Computed values

Crystal & Symmetry & Case & measured & Functional & Result \\
\hline
GaAu2La8 & C2/m & - & - & r2SCAN & V/N 31 Å^3/atom \\
CoCaLiH6 & F-43m & - & - & r2SCAN & electron effective mass m* 0.72 m₀ \\
Pt2RuSc3Ge3 & Amm2 & - & - & r2SCAN & formation energy per atom -1.0 eV per atom \\
ZrHoSb & I4/mmm & - & - & r²SCAN+rVV10 & μ_Ho (excl. 4f moments) 0.04 μ_B; μ_Zr (excl. 4f moments) 0.04 μ_B \\
Tl2GeF4 & Fmm2 & - & - & r²SCAN shifted to the HSE06 gap & refractive index na at 589 nm 1.86; real part of the refractive index for E ∥ b at 589 nm 1.86; RI at 589 nm (along c) 1.79 \\
K2NiF4-type FeK2F4 & - & - & - & r²SCAN+U & elastic stiffness constant C11 93.9 GPa; elastic stiffness constant C12 19.7 GPa; elastic stiffness constant C13 28.9 GPa; elastic stiffness constant C33 95.2 GPa; elastic stiffness constant C44 14.5 GPa; elastic stiffness constant C66 15.0 GPa \\
Ga2BiSb & P-4m2 & - & - & r²SCAN+rVV10 & elastic shear modulus 29.7 GPa; E-modulus 74.4 GPa; Poisson ratio 0.25; density 6.52 g/cm3; bulk modulus 50.0 GPa; universal elastic anisotropy index 0.47 \\
EuCl3 & P21/m & - & - & r²SCAN+rVV10 & average net Bader charge per Eu atom 1.99 e; average net Bader charge per Cl atom -0.66 e \\
Ba3P2Se8 & P-3m1 & - & - & r²SCAN+rVV10 & elastic stiffness constant C11 58.6 GPa; elastic stiffness constant C12 28.4 GPa; elastic stiffness constant C13 13.7 GPa; elastic stiffness constant C33 91.2 GPa; elastic stiffness constant C44 14.6 GPa; elastic stiffness constant C14 0.2 GPa \\
AuAgK2Cl6 & C2/m & - & - & r²SCAN+rVV10 shifted to the HSE06 gap & real part of the refractive index for E ∥ b at 589 nm 0.63; refractive index at 589 nm for light polarized at 4° to a 1.70; refractive index approximately perpendicular to (001) at a wavelength of 589 nm 2.11 \\
SrLaPd4 & F-43m & - & - & r2SCAN & elastic stiffness constant C11 129 GPa; elastic stiffness constant C12 88.2 GPa; elastic stiffness constant C44 40.9 GPa \\
La2PBr2 & P-3m1 & - & - & r²SCAN+rVV10 & visible transmittance T_vis at a film thickness of 10 nm 80 %; width of the energy range where the principal components of Re ε differ in sign 1.03 eV; ⟨ε2^inter⟩ (800–2500 nm) 0.46 \\
NiCo3B4 & Pm & - & - & r2SCAN & worst-axis resistivity scaling figure of merit ρ0 × λ 18.5 ×10⁻¹⁶ Ω m² \\
FeNi8Pd3 & Pm & - & - & r2SCAN & Vzz(Fe) 1.47 ×10²¹ V/m²; Fe quadrupolar asymmetry parameter ηQ 0.83 \\
RhNb & Amm2 & - & - & r2SCAN & Drude plasma frequency 3.92 eV; root-mean-square Fermi velocity 3.99 ×10⁵ m/s; product of electrical resistivity ρ and carrier mean free path λ 13.5 ×10⁻¹⁶ Ω m²; minimum plasma energy ħω_p 2.36 eV; Drude plasma energy (maximum over directions) 5.46 eV; resistivity–mean free path product along the best axis 6.97 ×10⁻¹⁶ Ω m² \\
Au2PdBa2 & C2/m & - & - & r2SCAN & Pd–Au nearest-neighbor distance 2.74 Å; Ba–Pd nearest-neighbor distance 3.25 Å \\
CoRaTeO6 & C2 & - & - & HSE06 & largest magnitude of the magnetisation integrated over one Co-centred atomic sphere 0.96 μ_B \\
MgCaSrSbAs & Cmc21 & - & - & r²SCAN+rVV10 & elastic stiffness constant C44 18.2 GPa; elastic stiffness constant C55 37.0 GPa; elastic stiffness constant C66 27.0 GPa \\
Sn2Sc & Cmmm & 119Sn Mössbauer parameters & - & r2SCAN & average isomer shift relative to CaSnO3 or SnO2 2.18 mm/s \\
TiBaO3 & P21/m & - & TiBaO3 (P4mm): longitudinal speed of sound = 5.5 km/s (sample density 5.6 g/cm3), transverse speed of sound = 2.9 km/s & r2SCAN & bulk-to-shear modulus ratio 2.43; longitudinal wave velocity 4.63 km s⁻¹; shear-wave speed cs 2.38 km s⁻¹; average speed of sound 2.67 km s⁻¹; Debye temperature 297 K; minimal lattice thermal conductivity (k_min) 0.73 W/m-K \\
Ca3Pd4Sn4 & I-43m & - & - & r2SCAN & average net Bader charge per Ca atom 1.41 e; average net Bader charge per Pd atom -0.90 e; average net Bader charge per Sn atom -0.16 e \\
Y2Sn5 & Pmmn & - & - & r2SCAN & width of the energy range where the principal components of Re ε differ in sign 0.00 eV; ⟨ε2^inter⟩ (800–2500 nm) 49 \\
ordered RuTe1.5Se0.5 & Pm & - & - & r²SCAN+rVV10 & K0 51 GPa \\
CdH2S2O8 & P21/c & - & - & r²SCAN+rVV10 & in-plane electron effective mass 0.60 m₀; electron density-of-states effective mass 0.63 m₀; conduction-band effective DOS at 300 K 1.3e+19 per cm³; spacing of the two lowest CBs 0.39 eV; effective mass of holes 12 m₀; hole effective mass parallel to the layers 8.5 m₀ \\